DFT results

Calculations on NaMn3O6 (P21/m) with r2SCAN+U (remark: the magnetic order is undecided) yield a net magnetization of 1.00 μB per atom.

Calculations on Na2Se2 (P63/mmc) with r2SCAN+rVV10 yield a net magnetization of 0.00 μB per atom.

Calculations on Sr2Au3Cd (Cm) with r²SCAN yield a net magnetization of 0.00 μB per atom.

With r2SCAN+D4, we obtain for NSe2Br3 (C2) a net magnetization of 0.00 μB per atom.

With r²SCAN, we obtain for the silver molybdenum oxide Ag4MoO5 (I-4) a net magnetization of 0.00 μB per atom.

Calculations on CuCrS2 (R3m) with GGA-PBEsol yield a net magnetization of 0.00 μB per atom.

With r²SCAN, we obtain for the barium vanadium oxide Ba6V2O11 (Pm) a net magnetization of 0.00 μB per atom.

Calculations on the potassium scandium vanadium oxide K3ScV2O8 (P-3m1) with GGA-PBE yield a net magnetization of 0.00 μB per atom.

Calculations on LaBiBr6 (R3) with GGA-PBE yield a net magnetization of 0.00 μB per atom.

With r²SCAN, we obtain for the barium vanadium hydride BaV2H6 (P6/mmm) a net magnetization of 0.00 μB per atom.

Calculations on Li7Fe9O16 (P222) with r2SCAN+U yield a net magnetization of 0.09 μB per atom.

Calculations on Na3Ba2V2Se8 (P-4) with r²SCAN yield a net magnetization of 0.00 μB per atom.